| Formula | Space group | Case | Functional | Remark | Result |
|---|---|---|---|---|---|
| tetragonal intermetallic MgZr₂Rh | P4mm | (110) facet, d_slab = 9.1 Å | WC | - | near-Fermi-level density of states (DOS, window half-width ≈ 0.2 eV) 0.852 states/eV per atom |
| tetragonal intermetallic AgAl | P4/mmm | (100) facet, d_slab = 10.0 Å | HSE06 | doubtful | near-Fermi-level density of states (DOS, window half-width ≈ 0.2 eV) 0.419 states/eV per atom |
| rhombohedral intermetallic YPt₂Al | R-3m | - | optB88-vdW | - | near-Fermi-level density of states (DOS, window half-width ≈ 0.2 eV) 0.475 states/eV per atom; average Fermi velocity 6.347 10⁵ m/s |
| orthorhombic Ni₅Ge (nickel germanide) | Cmmm | (010) facet, d_slab = 10.4 Å | HISS | - | near-Fermi-level density of states (DOS, window half-width ≈ 0.2 eV) 0.167 states/eV per atom; spin polarisation of the electronic states near the Fermi level 30.19 %; largest local spin magnetic moment μ_spin 0.913 Bohr magnetons |
| cubic intermetallic NiCuZnAl | F-43m | (110) facet, d_slab = 6.1 Å | vdW-DF3-opt1 | - | near-Fermi-level density of states (DOS, window half-width ≈ 0.2 eV) 0.414 states/eV per atom |
| monoclinic intermetallic Sr₂Ag | C2/m | - | r2SCAN | - | near-Fermi-level density of states (DOS, window half-width ≈ 0.2 eV) 0.751 states/eV per atom; arithmetic mean of the Voigt and Reuss shear moduli 9.86 GPa; VRH Young's modulus 25.19 GPa; Poisson's ratio (Hill) 0.277; longitudinal sound speed in the polycrystalline material 2.856 km s⁻¹; transverse elastic wave velocity in the polycrystal 1.585 km s⁻¹ |
| monoclinic PtNb₂S₆ (platinum niobium sulfide) | C2/m | 2D sheet, thickness 1 layer | r²SCAN+D3(BJ) | - | near-Fermi-level density of states (DOS, window half-width ≈ 0.2 eV) 0.133 states/eV per atom |
| tetragonal intermetallic Ag₄Sn | I4/m | (101) facet, d_slab = 3.5 Å | HSE06 | - | near-Fermi-level density of states (DOS, window half-width ≈ 0.2 eV) 0.294 states/eV per atom |
| PuPd2Si2 | I4/mmm | (100) surface, 4.0 Å film | PBEsol | not the ground state | near-Fermi-level density of states (DOS, window half-width ≈ 0.2 eV) 1.970 states/eV per atom; spin polarisation of the electronic states near the Fermi level 63.97 %; largest local spin magnetic moment μ_spin 5.239 Bohr magnetons |
| tetragonal intermetallic Ti₂Mo₂Ru | I4/mmm | - | rev-vdW-DF2 | - | near-Fermi-level density of states (DOS, window half-width ≈ 0.2 eV) 0.495 states/eV per atom |
| RuRhNi2 | I-4m2 | (100) surface, 5.4 Å film | HSE12s | - | near-Fermi-level density of states (DOS, window half-width ≈ 0.2 eV) 0.846 states/eV per atom |
| cubic Cu₂P (copper phosphide) | Fm-3m | (111) facet, d_slab = 15.6 Å | BLYP | - | near-Fermi-level density of states (DOS, window half-width ≈ 0.2 eV) 0.450 states/eV per atom |
| rhombohedral intermetallic MgZr₃Rh₄ | R-3m | (11-20) facet, d_slab = 9.1 Å | HSE06 | - | near-Fermi-level density of states (DOS, window half-width ≈ 0.2 eV) 0.427 states/eV per atom |
| rhombohedral La₅NS₄ | R-3m | (010) facet, d_slab = 7.9 Å | r²SCAN+D3(BJ) | - | near-Fermi-level density of states (DOS, window half-width ≈ 0.2 eV) 0.629 states/eV per atom |
| CrRu3 | P63/mmc | (10-10) surface, 11.5 Å film | HSE06 | - | near-Fermi-level density of states (DOS, window half-width ≈ 0.2 eV) 0.757 states/eV per atom |
| PtAgBi2 | P-3m1 | - | optB88-vdW | - | near-Fermi-level density of states (DOS, window half-width ≈ 0.2 eV) 0.365 states/eV per atom; average Fermi velocity 7.335 10⁵ m/s |
| CoPdP | P4/nmm | (100) surface, 7.1 Å film | TM | doubtful | near-Fermi-level density of states (DOS, window half-width ≈ 0.2 eV) 0.576 states/eV per atom |
| trigonal intermetallic HfPd₃Al₂ | P-3m1 | (10-10) facet, d_slab = 3.8 Å | PBEsol | - | near-Fermi-level density of states (DOS, window half-width ≈ 0.2 eV) 0.732 states/eV per atom |
| monoclinic intermetallic Mo₅Ag | P2/m | - | HISS | - | near-Fermi-level density of states (DOS, window half-width ≈ 0.2 eV) 0.415 states/eV per atom |
| Zr2PtSi2 | Immm | (100) surface, 3.8 Å film | PBEsol | doubtful | near-Fermi-level density of states (DOS, window half-width ≈ 0.2 eV) 0.980 states/eV per atom |
| AuGa | Pnma | (100) surface, 9.1 Å film | PBEsol+D3 | doubtful | near-Fermi-level density of states (DOS, window half-width ≈ 0.2 eV) 0.338 states/eV per atom |
| AgGa2Al3 | C2/m | (010) surface, 13.0 Å film | r2SCAN | - | near-Fermi-level density of states (DOS, window half-width ≈ 0.2 eV) 0.324 states/eV per atom |
| monoclinic intermetallic IrCo₂ | C2/m | (100) facet, d_slab = 8.9 Å | PBEsol | - | near-Fermi-level density of states (DOS, window half-width ≈ 0.2 eV) 1.238 states/eV per atom; spin polarisation of the electronic states near the Fermi level -21.41 %; largest local spin magnetic moment μ_spin 1.891 Bohr magnetons |
| intermetallic TiCo₂Al | - | thin film exposing the (100) face, slab thickness of about 9 Å, indexed in the ordered cell, Al atoms nearest the surface replaced with Ni | PBEsol | doubtful: the cells may be in different spin or electronic states, so their differences needn't come from the stated change | near-Fermi-level density of states (DOS, window half-width ≈ 0.2 eV) 0.921 states/eV per atom |